Mg5In (space group Amm2), (100) surface, 8.1-Å-thick slab / TM (remark: doubtful) / electronic density of states near the Fermi level (within about 0.2 eV): 0.368 states/eV per atom
MnP-type NiSi / DFT-HSE06 / electronic density of states near the Fermi level (within about 0.2 eV): 0.180 states/eV per atom
Ta5Ni8 (space group R-3m), (10-11) surface, 12.2-Å-thick slab / DFT-r2SCAN / electronic density of states near the Fermi level (within about 0.2 eV): 0.889 states/eV per atom
MgCu6Zn6 (space group P6/mmm), (10-11) surface, 3.8-Å-thick slab / DFT-HSE06 / electronic density of states near the Fermi level (within about 0.2 eV): 0.276 states/eV per atom
NbMo6 (space group R-3), (10-10) surface, 6.8 Å film / HSE12s / electronic density of states near the Fermi level (within about 0.2 eV): 0.824 states/eV per atom
CaMgYZn (space group P4mm), (110) surface, 10.1 Å film / r²SCAN+SOC / electronic density of states near the Fermi level (within about 0.2 eV): 0.742 states/eV per atom
Sc4Ag2InAl (space group R-3m) / r²SCAN+D3(BJ)-ATM / electronic density of states near the Fermi level (within about 0.2 eV): 0.669 states/eV per atom
ZrNbRuC (space group P-6m2), (11-20) surface, 6.2-Å-thick slab / DFT-PBEsol / electronic density of states near the Fermi level (within about 0.2 eV): 0.608 states/eV per atom
Fe3AlGe (space group R-3m), (10-11) surface, 12.6 Å film / DFT-HSE06 / electronic density of states near the Fermi level (within about 0.2 eV): 0.362 states/eV per atom / near-E_F spin polarization: -7.08 % / maximum atom-resolved spin moment: 2.860 μ_B
NbSn2 (space group I4/mcm), (101) surface, 10.8-Å-thick slab / optPBE-vdW / electronic density of states near the Fermi level (within about 0.2 eV): 0.691 states/eV per atom
Y2RhAl4Ge2 (space group I4/mmm), (100) surface, 6.2 Å film / HISS / electronic density of states near the Fermi level (within about 0.2 eV): 0.364 states/eV per atom
Ir3Ni (space group P4/mmm), (110) surface, 5.7-Å-thick slab / HISS / electronic density of states near the Fermi level (within about 0.2 eV): 0.690 states/eV per atom
CoSn (space group P6_3/mmc) / v2-sregTM / electronic density of states near the Fermi level (within about 0.2 eV): 0.884 states/eV per atom / average Fermi velocity: 3.324 10⁵ m/s
NbW4Mo5 (space group P4/mmm), (110) surface, 8.9 Å film / AM05 / electronic density of states near the Fermi level (within about 0.2 eV): 0.775 states/eV per atom
Ag2Te3 (space group Immm) / DFT-PBEsol / electronic density of states near the Fermi level (within about 0.2 eV): 0.279 states/eV per atom
Mg2Au2Ag (space group P4/mbm), (101) surface, 11.9-Å-thick slab / DFT-PBEsol / electronic density of states near the Fermi level (within about 0.2 eV): 0.334 states/eV per atom
Co2AgSn4 (space group R-3m), (10-11) surface, 10.7-Å-thick slab / HISS / electronic density of states near the Fermi level (within about 0.2 eV): 0.471 states/eV per atom
La2Pt2In (space group P4/mbm), (100) surface, 7.8 Å film / DFT-HSE06 (remark: doubtful) / electronic density of states near the Fermi level (within about 0.2 eV): 0.428 states/eV per atom
Cs2WBr6 (space group Fm-3m), (110) surface, 11.2-Å-thick slab / r²SCAN+rVV10 / electronic density of states near the Fermi level (within about 0.2 eV): 1.494 states/eV per atom
Fe3Co5 (space group P3m1), (11-20) surface, 4.9-Å-thick slab / DFT-HSE06 (remark: doubtful: the cells may differ in a second way, such as a distortion that only some of them made, so their differences needn't come from the stated change) / electronic density of states near the Fermi level (within about 0.2 eV): 0.199 states/eV per atom / near-E_F spin polarization: -12.87 % / maximum atom-resolved spin moment: 3.314 μ_B
Zr4NiCu (space group I422), (100) surface, 13.1 Å film / DFT-HSE06 / electronic density of states near the Fermi level (within about 0.2 eV): 0.788 states/eV per atom
SrLa2Ag (space group P4mm), (110) surface, 5.3 Å film / DFT-PBEsol / electronic density of states near the Fermi level (within about 0.2 eV): 1.225 states/eV per atom
BiSb2Te4 (space group R-3m), two-dimensional crystal, 1 ML / HSE03 (remark: doubtful) / electronic density of states near the Fermi level (within about 0.2 eV): 0.507 states/eV per atom
Ag7Zn2Ga2 (space group Imm2), (010) surface, 5.9-Å-thick slab / DFT-r2SCAN (remark: doubtful) / electronic density of states near the Fermi level (within about 0.2 eV): 0.259 states/eV per atom
V (space group Im-3m), (11-20) surface, 10.7-Å-thick slab / DFT-PBEsol / electronic density of states near the Fermi level (within about 0.2 eV): 1.618 states/eV per atom
SrMgAu2Ga2 (space group P-3m1), (10-10) surface, 3.9-Å-thick slab / DFT-PBEsol (remark: doubtful) / electronic density of states near the Fermi level (within about 0.2 eV): 0.720 states/eV per atom
MgCu5 (space group C2/m) / DFT-r2SCAN / electronic density of states near the Fermi level (within about 0.2 eV): 0.304 states/eV per atom
Zr3FeCu (space group C2/m), (100) surface, 15.7-Å-thick slab / DFT-HSE06 / electronic density of states near the Fermi level (within about 0.2 eV): 0.614 states/eV per atom
MnRuCoGa (space group F-43m), (110) surface, 4.1-Å-thick slab / DFT-HSE06 / electronic density of states near the Fermi level (within about 0.2 eV): 0.345 states/eV per atom / near-E_F spin polarization: -5.40 % / maximum atom-resolved spin moment: 4.423 μ_B
W2P3 (space group C2/m) / vdW-DF / electronic density of states near the Fermi level (within about 0.2 eV): 0.329 states/eV per atom
ZrCoGe (space group Pnma), (010) surface, 3.9-Å-thick slab / r²SCAN+rVV10 / electronic density of states near the Fermi level (within about 0.2 eV): 0.934 states/eV per atom
Mo4Rh5Zn (space group P4/mmm), (110) surface, 5.8-Å-thick slab / WC / electronic density of states near the Fermi level (within about 0.2 eV): 1.078 states/eV per atom